PBEsol run on TiSSe, Sb substituting for S in a sheet, 1 in 12 finished: theoretical largest energy gap near the Fermi level = 0.304 eV, theoretical energy gap between occupied and unoccupied states = 0.000 eV